freestanding TiO2 thin film with (100) surfaces and 6 cation layers derived from the orthorhombic α-PbO2-type structure (Pbcn), Miller indices referred to a 4.5 × 5.5 × 4.9 Å cell, 1 HF adsorbed per 27 Å² surface cell on each side by r2SCAN+rVV10 (remark: not checked against measurements; these methods wrongly put other TiO2 phases below rutile) -> energy relative to the bulk rutile (P42/mnm) phase and free HF at 0 K 105.1 meV per cation, energy of the crystal that it was cut from relative to the bulk rutile (P42/mnm) phase -26.6 meV per cation
Ru(0001) surface with a 1/4 ML p(2×2) oxygen adlayer in hcp hollow sites, Si atom (in a molecule with no bond to the surface; bonded to O and 3 C) of intact adsorbed SiMe3(OEt), θ = 0.99 nm⁻² by PBEsol ΔSCF on r2SCAN+rVV10 geometries (remark: its lab check passed, but had no case like this; the hole is probably overscreened in this small cell) -> core-level Si 2p3/2 binding energy (from the Fermi level, calibrated to one measured line) 100.80 eV
hexagonal Co (#194), substitutional Sb solute on the Co site at the core of a basal-slip ⟨a⟩ edge dislocation, slip vector 1/3⟨11-20⟩, slip plane (0001), line sense along ⟨1-100⟩, linear defect density 1 per 8.7 Å by r2SCAN on RPBE geometries (remark: this method missed its lab check in other metals; this method wrongly puts fcc cobalt below hcp) -> binding energy to the dislocation (positive if they attract) 0.24 eV
protolytic elimination of HCl from SiHCl(NH2)2 + NH3 to form SiH(NH2)3 in the gas phase by ωB97M-V//ωB97X-D3(BJ) -> reaction enthalpy at 298 K 43.3 kJ/mol, Gibbs energy of reaction at 100 °C and 1 bar 47.7 kJ/mol, Gibbs energy of reaction at 200 °C and 1 bar 48.7 kJ/mol, Gibbs energy of reaction at 300 °C and 1 bar 49.4 kJ/mol, Gibbs energy of reaction at 400 °C and 1 bar 50.0 kJ/mol
amorphous In-Ga-Zn-O (In:Ga:Zn = 10:1:1), O atom (bonded to 3 In at 2.09 to 2.24 Å), undefected host, quenched structure no. 5 by LAK on r2SCAN geometries (remark: such values missed their lab check; a learned potential made the glass) -> quadrupole coupling C_Q of ¹⁷O 2.93 MHz
(110) ZnF2 surface, ligand transfer F* + CCl4 → Cl* + CFCl3, which hands Cl to a top Zn atom (originally bonded to 5 F), 1.65 nm² surface cell by r2SCAN+rVV10 (remark: the saddle may be that of another motion) -> zero-point correction to the activation barrier (from the adsorbed state) -0.01 eV, zero-point correction to the transition-state energy (relative to the separated reactants) -0.01 eV
gas-phase ligand exchange Cu(dmap)2 + Al(CH3)3 → Cu(dmap)(CH3) + Al(dmap)(CH3)2, dmap: 1-dimethylamino-2-propoxide by r2SCAN-D4//ωB97X-D3(BJ) (remark: not checked against measurements) -> activation enthalpy at 298 K (from separated reactants, doublet path) -63.1 kJ/mol
CH3CH2OH* → CH2CH2OH* + H* on Ir(111) at a MeCp precoverage of 1.9 nm⁻², surface cell area 1.61 nm² by harmonic transition-state theory on RPBE//rev-vdW-DF2 -> log10 of the backward rate constant in s⁻¹ (300 °C, per site at unit coverages) 5.0